Simulation summary

## Fe7Mn in Cmmm, no. 65
SevenNet-l3i5 (machine-learned potential) results
cell volume per atom: 11.3 Å³ per atom

## CrRuHfN3 in I4mm, no. 107
PBEsol results
cell volume per atom: 9.9 Å³ per atom